Calculated properties

| Crystal | Space group | System | Functional | Remark | Result |
|---|---|---|---|---|---|
| Hf4Se | - | (100) film, about 8 Å thick | N12 | - | density of electronic states g(E) within roughly 0.2 eV on either side of the Fermi level 1.215 states/eV per atom |
| W5Mo2 | R-3m | neutral V_{W} (next to 4 Mo and 4 W), 28-atom supercell, W-rich conditions | PET-OMat-S (machine-learned potential) | - | energy of formation 3.13 eV |
| MnBiNbO5 | P1 | Cd_{Bi}, 1-in-4 replacement | r2SCAN meta-GGA | doubtful: two programs disagree under PBEsol | substitutional energy 0.36 eV |
| TaPt2Se3Te3 | Cm | (010) surface plane, 5.8 Å thick film | HSE06 hybrid DFT | - | calculated bandgap energy 0.00 eV |
| Ta2Nb3Ge | Cmmm | - | r2SCAN meta-GGA | - | density of electronic states g(E) within roughly 0.4 eV on either side of the Fermi level 0.812 states/eV per atom; E_mix (ref. Nb5Ge and Ta5Ge, both Cmmm) -2.009 meV atom⁻¹ |
| ScOBr | Pmmn | two-dimensional structure, N = 2 layers | r2SCAN+D3(BJ) | - | effective mass of electrons 1.11 m_e |
| BaPdSiGe2 | I4mm | As_{Ge}, 1-in-10 replacement | SevenNet-0 (machine-learned potential) | - | substitutional energy -0.16 eV |
| WIrRh2 | Amm2 | Mo_{W} (site 2 of 2), 1-in-8 replacement | DFT (PBEsol) | - | substitutional energy 0.10 eV |